Within HSE06 on r2SCAN geometries, a Zn atom (bonded to 4 O at 1.95 to 2.08 Å) in a-GaZnO (Ga:Zn = 1:5) (defect-free, quenched sample 2) (remark: such values missed their lab check; a learned potential made the glass) is found to have a QCC C_Q for Zn-67 of 21.5 MHz.
Within GGA-PBEsol, the band of the Si-H stretch of SiH2 bonded to two Si (the lower in wavenumber of 2 such; one mode per cell) at the reacting site before the step Cl* + H* → HCl(g) (with one atom from each of two neighbouring top atoms that aren't dimerised (SiH-Cl and SiH-H); each site atom also has an outer H) on otherwise H-covered Si(001)-2×1 (2.4 nm² cell) (remark: not checked against measurements; rough, from few k-points) is found to have a per-cell infrared absorption intensity summed over x and y in the surface plane of 150 km/mol.
Within HSE06-D3(BJ)//r2SCAN+rVV10, the etch reaction InF3(s) + 2 Hacac(g) → InF(acac)2(g) + 2 HF(g) of InF3 (bulk) [R-3c] (remark: only r2SCAN+rVV10 has a lab check's verdict) is found to have a net reaction energy per atom removed of 2.03 eV.
Within GGA-PBEsol, Sr-doped polar orthorhombic HfO2 (Pca2₁) with Sr on 3.12% of cation sites and charge-compensating vacancies on 1.56% of O sites (clamped to the polar phase's (001) plane at -1% biaxial strain, in its own lowest orientation, one quasi-random Hf31SrO63 cell) (remark: not checked against measurements) is found to have an energy above the polar Pca2_1 film of 0.0 meV per formula unit.
Within optB88-vdW//r2SCAN+rVV10, the reaction N-H* + Mo(NMe2)4 → N-Mo(NMe2)3* + HNMe2 (Mo(NMe2)4 = tetrakis(dimethylamido)molybdenum) on a-Si3N4 with 4.3 NH2/nm² and 4.3 NH/nm² (1.16 nm² cell) (remark: not checked against measurements; a structure isn't fully relaxed; its edge-sharing tetrahedra may be unusually reactive; one patch of a glass that a learned potential made; the gaseous product is hardly bound there; the slab has a lower form) is found to have a reaction energy before product desorption, relative to the separated reactants of -0.51 eV.
An ordered monolayer of the amine C6H7N (R-NH2 → RNH2*, R = phenyl) on bare Cu2O(111) surface (3.23 molecules per nm², 1 per cell) was studied in BEEF-vdW on rev-vdW-DF2 geometries (remark: not checked against measurements; a non-stoichiometric surface may be more stable; includes a rearrangement of the surface), where its energy change per molecule on reaction of the gas with the uncoated surface (negative if energy is released) equals -1.39 eV.
Si-site-doped SiGe (F-43m) with 7.3×10²⁰ Pb atoms per cm³ (3.12% of that sublattice) (ordered alloy, periodic array of neutral dopants, at the undoped r2SCAN lattice, no spin-orbit coupling) was studied in LAK on r2SCAN geometries (remark: the same calculation in HSE06 missed its lab check), where its calculated change in E_g with doping (host-like valence edge to host-like conduction edge) equals -0.084 eV.
Within r2SCAN+rVV10, a Cl atom (bonded to Mo; accepting 2 H bonds from O; one of 4 alike) of intact adsorbed MoOCl4 on amorphous Al2O3 with a surface OH density of 7.2 nm⁻² (coverage 0.90 per nm²) (remark: one small patch, and a learned potential made the glass; the surface is metastable, as it has a lower form) is found to have a r(Cl-Mo) of 2.35 angstrom, a shortest HB length r_HB (H to acceptor, accepted from O–H) of 2.50 angstrom and a height above the topmost non-hydrogen atom of the adsorbate-free surface of 1.4 angstrom.
Within RPBE//rev-vdW-DF2, SiI2N(CH3)2* decomposition to SiIN(CH3)2* + I* on the Si termination of C49-TiSi2(021) in the a < c < b cell setting (remark: not checked against measurements) is found to have a surface reaction energy ΔE, each adsorbate in its own cell of -0.97 eV.
Within r2SCAN meta-GGA, CsCl-type RuAl(110) under a thin melt-quenched SiO2 layer deposited with about 4 extra O atoms per nm² (layer of 43 atoms per nm², mean of 2 samples, 101 Å² surface cell) (remark: a learned potential made the layer) is found to have an average Al–O bond length between deposited atoms and the substrate of 1.89 angstrom and an average Ru–O bond length between deposited atoms and the substrate of 2.30 angstrom.
interstitial hydrogen in amorphous indium gallium oxide (In:Ga = 1:1) (charge -1, with H bonded to Ga at 1.70 Å, In at 2.00 Å, and 2.48 Å from the nearest O) was studied in r2SCAN meta-GGA (remark: a learned potential made the glass; this method's wavenumbers just missed their lab check), where its highest harmonic vibrational frequency of H equals 1570 1/cm and its Bader charge on H equals -0.49 e.
Within GGA-PBEsol, the noncentrosymmetric orthorhombic Pca2₁ polymorph of HfO2 ((011) film at -2% biaxial strain) (remark: not checked against measurements) is found to have an a-axis length of 5.124 angstrom, a b-axis lattice parameter of 5.023 angstrom and a c-axis lattice constant of 5.032 angstrom.
The initial uptake of B2H6 with no inhibitor on bare Si(100), with buckled dimers (p(2×2)) versus amorphous Si2N2O with 1.7 NH2, 3.4 OH and 3.4 NH per nm² (precursor at 10 Pa) was studied in transition-state theory on HSE06-D3(BJ)//r2SCAN+rVV10 (no better than guessing on published processes) (remark: r2SCAN+rVV10 missed its lab check on sticking probabilities; first steps on ideal surfaces, not a film's selectivity; one patch of a glass that a learned potential made; the limits are for a further step that takes 1 s or no time; the slab has a lower form; this approach missed its lab check on selectivity; uptake on Si2N2O may be too low; uptake on bare Si may be too low), where its log10 relative uptake rate (bare Si vs. Si2N2O, 400 °C, lower limit) equals 5.1, its log10 relative uptake rate (bare Si vs. Si2N2O, 500 °C, lower limit) equals 2.8, its log10 relative uptake rate (bare Si vs. Si2N2O, 600 °C, lower limit) equals 1.0, its upper limit of log10 selectivity (ratio of uptake rates) for bare Si over Si2N2O at 400 °C equals 6.5, its upper limit of log10 selectivity (ratio of uptake rates) for bare Si over Si2N2O at 500 °C equals 5.6 and its upper limit of log10 selectivity (ratio of uptake rates) for bare Si over Si2N2O at 600 °C equals 5.0.
Within r2SCAN meta-GGA, the (10-11) surface of SiO2 [P3121] (α-quartz structure, 16.7 Å slab, relaxed in the 1×1 cell, a corrugated cut whose sides interlock by 0.76 Å, with O outermost on both sides) (remark: the slab may have begun to change phase, so it may depend on the thickness; the indices depend on the axes' setting, which may be turned 180° about c from the usual one; may be a surface state) is found to have an energy to raise an electron from the highest filled state to the vacuum level of 8.33 eV.
Within ωB97M-V/SMD//B3LYP-D4, the fourth transition state in the aqueous cleavage of the Ge-O bond of Ge(OH)3-OGe(OH)3 (a cluster model of GeO2) by water (3 further explicit waters, in pure water, associative path; at this point: Ge-O breaks) is found to have a Ge–O(leaving group) Wiberg bond index of 0.19, a charge of the central Ge in Knizia's intrinsic atomic orbital scheme of 1.76 e and a leaving O atom charge (IAO) of -0.83 e.
CH3CO* → CH3C* + O* on Rh(111) precovered with 6.0 × 10¹⁴ CH3C cm⁻² (1.01 nm² cell) was studied in rev-vdW-DF2 (remark: not checked against measurements), where its surface reaction energy ΔE, each adsorbate in its own cell equals 0.02 eV.
the decomposition of adsorbed Rh(CH3C(CH2)CH3)(PF3)2 to adsorbed Rh(PF3)2 and CH3C(CH2)CH3 species on the Al/Rh-terminated (110) surface of RhAl was studied in RPBE//rev-vdW-DF2 (remark: a bond is so stretched that an adsorbate may be little more than its pieces; no saddle was found on the path), where its energy of the highest point on the proposed path relative to the adsorbed reactant equals 0.00 eV.
Within r2SCAN+rVV10//rev-vdW-DF2, AlB2-type TiB2 (remark: not checked against measurements) is found to have a G_f at 200 °C (harmonic phonon calculation) of -1.119 eV per atom, a G_f at 300 °C (harmonic phonon calculation) of -1.114 eV per atom and a G_f at 400 °C (harmonic phonon calculation) of -1.109 eV per atom.
the gas-phase dissociation As(OMe)3 → As(OMe)2 + OCH3 was studied in ωB97M-V//ωB97X-D3(BJ) (remark: not checked against measurements), where its bond dissociation energy D_0 equals 3.26 eV.
Within r2SCAN+rVV10, polar orthorhombic (Pca21) HfO2 with Y on 12.5% of the cation sites and compensating vacancies on 3.12% of the O sites, with the dopants clustered on neighbouring sites (stress-free, Hf28Y4O62 cell) (remark: not checked against measurements) is found to have a direction-averaged optical permittivity of 4.59.
Within rev-vdW-DF2//r2SCAN+rVV10, tricarbonyl(trimethylenemethane)ruthenium adsorbed on a full inhibitor layer of aniline (bound by aniline → C6H6N* + ½ H2; 2.0 per nm²), less one molecule per cell, on bare W(110) (1.48 nm² cell) (remark: not checked against measurements; the adsorbed molecule has taken so much charge that it has all but reacted) is found to have a molecular adsorption energy (negative if bound) of -5.46 eV.
HfCl4 adsorbed on a full inhibitor layer of 3-hexyne (bound by hexyne → C6H9* + ½ H2; 2.7 per nm²), less one molecule per cell, on bare Cu(111) (1.48 nm² cell) was studied in transition-state theory on optB88-vdW//r2SCAN+rVV10 (remark: not checked against measurements; with estimated vibrations), where its Arrhenius activation energy of molecular desorption at 250 °C equals 1.07 eV, its log10 of the molecular desorption rate constant in s⁻¹ at 150 °C equals 4.0, its log10 of the molecular desorption rate constant in s⁻¹ at 250 °C equals 6.5 and its log10 of the molecular desorption rate constant in s⁻¹ at 350 °C equals 8.1.
the reaction Ni(iPr-amd)2* → Ni(CH3CH(CH2)NC(CH3)NCH(CH3)CH3)(iPr-amd)* + H* on Al/Ni-terminated NiAl(110) precovered with 7.3 CH3 per nm² (1.64 nm² cell, iPr-amd: N,N'-diisopropylacetamidinate) was studied in RPBE//rev-vdW-DF2, where its transition-state energy referenced to the vapour-phase reactant equals 3.40 eV.
F on O's site in amorphous In-Ga-Zn oxide (In:Ga:Zn = 1:4:1) (at an O site originally bonded to Ga at 1.90 Å, Ga at 1.90 Å, Ga at 1.92 Å, Fermi level at the conduction band minimum, against ½F2 and ½O2) was studied in r2SCAN meta-GGA (remark: a learned potential made the glass; not checked against measurements; one site in one model; may include the glass's own relaxation; includes a lasting rearrangement of the glass), where its charged-state formation energy (q = -1) equals 0.47 eV.
Within r2SCAN meta-GGA, N_O in amorphous In-Zn oxide (In:Zn = 1:2) (mean over sites) (remark: a learned potential made the glass; not checked against measurements, and a related check on crystals missed; the RPA puts such levels lower in energy) is found to have a transition level ε(+1/-1) measured down from the CBM of 0.33 eV.
A Li–F defect pair (LiGa–FO) in beta-Ga2O3 (in its lowest form at each charge) was studied in r2SCAN meta-GGA (remark: the supercell may bias an open shell's anisotropy; not checked against measurements), where its dΔE_f/dε for (001) in-plane biaxial strain (positive in tension), q = +1, ε_F = 0 at the VBM equals -105 meV/% and its slope of defect formation energy vs. tensile strain, uniaxial stress along [100], charge +1, Fermi level at the valence band edge equals -62 meV/%.
An inhibitor layer of butylamine (bound by BuNH2 → C4H10N* + ½ H2) on bare Mo(110) (1.54 nm² cell) was studied in r2SCAN+rVV10 (remark: this method missed its lab check on layers' densities and losses), where its coverage-dependent reaction energy per added molecule (3.9 to 4.6 molecules per nm²) equals -1.55 eV, its coverage-dependent reaction energy per added molecule (4.6 to 5.2 molecules per nm²) equals -1.02 eV, its coverage-dependent reaction energy per added molecule (5.2 to 5.9 molecules per nm²) equals -1.31 eV and its coverage-dependent reaction energy per added molecule (5.9 to 6.5 molecules per nm²) equals 0.03 eV.
Within r2SCAN meta-GGA, a Co substitutional on Ti (CoTi) in tetragonal Al3Ti [I4/mmm, no. 139] (D022 structure) (remark: not checked against measurements; it's magnetic in only some functionals) is found to have a formation energy relative to the most stable Co site in the extreme Al-rich limit, where a native defect has zero formation energy of 0.00 eV, a formation energy relative to the most stable Co site in the extreme Ti-rich limit, where a native defect has zero formation energy of 0.84 eV and a formation energy relative to the most stable Co site, at the midpoint of the chemical potential range of 0.00 eV.
An O atom (neighbours Zn at 1.93 Å (which has 4 O), Zn at 2.01 Å (4 O), In at 2.17 Å (5 O), In at 2.43 Å (5 O)) in amorphous InGaZnO4 of low density (5.53 g/cm³) (defect-free, quenched sample 1) was studied in HSE06 ΔSCF on r2SCAN geometries (remark: not checked against measurements; a learned potential made the glass), where its ΔBE(O 1s) relative to the O mean in the defect-free film equals 0.04 eV.
Within r2SCAN+rVV10, the reaction HfCl4 → HfCl3* + Cl* at a full inhibitor layer of 3-hexyne (bound by hexyne → C6H9* + ½ H2; 3.0 per nm²), less one molecule per cell, on bare Pt(111) (1.67 nm² cell) is found to have a Bader charge of the reacting Pt atom at the transition state of 0.08 e, a Bader charge of the reacting Hf atom at the transition state of 2.29 e and a Bader charge of the reacting Cl atom at the transition state of -0.46 e.
Within GGA-PBEsol, wurtzite AlN with Mg on 12.5% of the cation sites and compensating vacancies on 4.17% of the N sites (stress-free, one quasi-random Al42Mg6N46 cell, single domain) (remark: not checked against measurements) is found to have an elastic tensor component C11 of 312 GPa, an elastic tensor component C12 of 123 GPa, an elastic tensor component C13 of 101 GPa, an elastic tensor component C33 of 273 GPa and an elastic tensor component C44 of 92 GPa.
Within r2SCAN+rVV10, the reaction IiPr → C9H15N2* + H* (by C-H scission, with the H going to the surface's N; IiPr = 1,3-diisopropylimidazol-2-ylidene) on bare TiN(100) surface (1.16 nm² cell) (remark: not checked against measurements) is found to have a reaction energy before product desorption, relative to the separated reactants of -0.91 eV.